## α-quartz silicon dioxide (No. 154), Si-site Ir (Ir_Si), charge 0, spin 3/2, about C1 symmetry, nucleus: O with 1 Si at 1.62 Å and 1 Ir at 1.86 Å, 1.86 Å from the atom with the most spin, mean of 2 alike
HSE06 results
isotropic ¹⁷O hyperfine coupling a: -7.21 MHz
axial ¹⁷O hyperfine coupling b (A∥ = a + 2b): -7.45 MHz
quadrupole coupling eQVzz/h of ¹⁷O: -4.77 MHz
field-gradient asymmetry η: 0.61
net spin on the atom (in its Voronoi cell): 0.235 electrons
net s spin on the atom (in its PAW sphere): 0.004 electrons